According to GGA-PBE, NaLi2F3 (Immm) (at 4.5 GPa) has a calculated E_g^dir of 7.774 eV.

At the MACE-MPA-0+D3(BJ) (machine-learned potential) level, hexagonal GaInY2O6 (P-6m2, No. 187) shows a C44 of 84.94 GPa, a Voigt-Reuss-Hill Poisson ratio ν_VRH of 0.326, a longitudinal wave speed c_L in a polycrystal of 6.596 km s⁻¹, a transverse wave speed c_T in a polycrystalline solid of 3.349 km s⁻¹ and a Debye characteristic temperature from elastic data of 469.1 K.

At the RPBE level, monoclinic SnSiGe2O8 (C2/c, No. 15) (remark: doubtful: it includes the strain energy of another functional's geometry) shows a formation enthalpy of -1.5 eV/atom.

According to GGA-PBEsol, La3MnAl2O9 (P4/mmm) (remark: doubtful) has a N(E) within ~0.4 eV of E_F of 0.089 states/eV per atom and a spin polarization near the Fermi level of 5.09 %.

At the HSE06@PBE level, tetragonal Al2GaAs3 (I-4m2, No. 119) (under biaxial strain of -2% in the (001) plane) shows a calculated E_g^dir of 1.955 eV.

According to r2SCAN meta-GGA, monoclinic In7P4As3 (Cm, No. 8) (remark: doubtful: it includes the strain energy of another functional's geometry) has a formation enthalpy of -0.4 eV/atom.

At the GGA-PBE level, tetragonal CdLi6O4 (P4_2/nmc, No. 137) shows a low-frequency dielectric constant of 20.

At the MS2 level, tetragonal Ti2SrBaO6 (P4/mmm, No. 123) (same cell size and shape as BaSrHf2O6) (remark: doubtful) shows a directionally averaged hole effective mass (harmonic mean) of 1.318 m₀.

At the GGA-PBE level, Mg2TiGeO6 (R3) shows a cell volume per atom of 10 Å3/atom.

According to bond-order (force field), trigonal Cd2SeTe (P3m1, No. 156) (ε_biax = +1.6% in the (0001) plane, all other strains zero) has a strain energy of 5.107 meV atom⁻¹ and an average in-plane stress (tensile positive) of 1.583 GPa.

At the GGA-PBEsol level, CoNi3Si4 (Pm) (+1.5% biaxial strain in the (010) plane) shows a cell volume per atom of 12 Å3/atom.

According to SevenNet-l3i5 (machine-learned potential), SiGe (P63/mmc) has an isotropic shear modulus μ (Hill approximation) of 22.36 GPa, a VRH-averaged elastic modulus E of 61.85 GPa, a relative energy vs. the wurtzite polymorph of 221.1 meV atom⁻¹, a Voigt-Reuss-Hill Poisson ratio ν_VRH of 0.383, a longitudinal wave speed c_L in a polycrystal of 5.028 km s⁻¹ and a transverse wave speed c_T in a polycrystalline solid of 2.192 km s⁻¹.